DFT results

tetragonal GaLaNPd (P4/nmm) | r²SCAN | CIELAB lightness L* 60 | CIELAB a* (+ red, − green) -1 | colour coordinate b* 1 | chroma in the CIE L*a*b* colour space 2
tetragonal InSc6Zn (P4/mmm) | r²SCAN | CIELAB lightness L* 77 | CIELAB a* (+ red, − green) 2 | colour coordinate b* 15 | chroma in the CIE L*a*b* colour space 15
orthorhombic Ga4PtRhSr2 (Amm2) | r²SCAN | CIELAB lightness L* 79 | CIELAB a* (+ red, − green) 4 | colour coordinate b* 17 | chroma in the CIE L*a*b* colour space 17
GaHfTa2N2 (P63/mmc) | r²SCAN | CIELAB lightness L* 81 | CIELAB a* (+ red, − green) 2 | colour coordinate b* -4 | chroma in the CIE L*a*b* colour space 4
tetragonal CuO6RhSr2 (I4/m) | r²SCAN | CIELAB lightness L* 67 | CIELAB a* (+ red, − green) 2 | colour coordinate b* 34 | chroma in the CIE L*a*b* colour space 35
orthorhombic Au3Zn4 (Immm) | r²SCAN | CIELAB lightness L* 88 | CIELAB a* (+ red, − green) 2 | colour coordinate b* 5 | chroma in the CIE L*a*b* colour space 5
monoclinic AlGa2Zr2 (C2/m) | r²SCAN | CIELAB lightness L* 76 | CIELAB a* (+ red, − green) 1 | colour coordinate b* 2 | chroma in the CIE L*a*b* colour space 2
Ti2InS (R3m) | r²SCAN | CIELAB lightness L* 78 | CIELAB a* (+ red, − green) -1 | colour coordinate b* 3 | chroma in the CIE L*a*b* colour space 3
MgAg4Sb2 (R-3m) | r²SCAN | CIELAB lightness L* 80 | CIELAB a* (+ red, − green) 0.00 | colour coordinate b* -3 | chroma in the CIE L*a*b* colour space 3
CuNiRhS4 (Imma) | r²SCAN | CIELAB lightness L* 70 | CIELAB a* (+ red, − green) 1 | colour coordinate b* -7 | chroma in the CIE L*a*b* colour space 7
W3Al4 (I4/mmm) | r²SCAN | CIELAB lightness L* 69 | CIELAB a* (+ red, − green) 5 | colour coordinate b* -6 | chroma in the CIE L*a*b* colour space 8
Hf2Zr3Ni2 (C2/m) | r²SCAN | CIELAB lightness L* 80 | CIELAB a* (+ red, − green) -1 | colour coordinate b* 1 | chroma in the CIE L*a*b* colour space 2